an isolated pair of neutral Ar and Kr atoms, lowest electronic state found, head-on collision, by centre-of-mass energy
functional: scalar-relativistic r2SCAN
remark: this method missed its lab check on noble gases' repulsion below 80 eV
closest-approach distance at 1000 eV: 0.537 Å
closest-approach distance at 3000 eV: 0.3621 Å

InGaZnO4 (space group P2/m), F on O's site next to interstitial F, Ga and Zn ordered in rows, charge +2, spin 1, on the O site with 2 Ga and 2 Zn at a mean 1.99 Å, about C1 symmetry, nucleus: F with 1 Ga at 1.89 Å and 2 Zn at 2.00 to 2.03 Å, part of the defect, 4.51 Å from the atom with the most spin
functional: HSE06
remark: the defect's images may have set the spin's place; in a test radical the isotropic part was over 25% off the all-electron value
isotropic ¹⁹F hyperfine coupling constant: 13.1 MHz
¹⁹F axial hyperfine parameter (A∥ − a_iso)/2: 17.3 MHz

gas-phase reaction Zr(N(CH3)2)4 → Zr(N(CH3)2)3 + N(CH3)2
functional: a collision-limit estimate on r2SCAN-D4//PBE0-D3(BJ) with Lindemann falloff
remark: not checked against measurements
log₁₀ k_ub (s⁻¹), upper bound at T = 300 °C and p(N2) = 100 Pa: -12.0

free-standing (-101) slab of monoclinic (P21/c) Hf0.5Zr0.5O2 with 8 cation layers, Hf/Zr in alternate layers, double-sided adsorption, 3 H2O per side, cell area 35 Å²
functional: one-shot HSE06 on r2SCAN+rVV10 orbitals and geometries
remark: the same calculation in r2SCAN+rVV10 missed its lab check
γ_surf (mean of both faces, relative to the crystal and free H2O at 0 K): -0.20 J/m^2
adsorption energy per H2O relative to the bare film (negative if favorable): -1.179 eV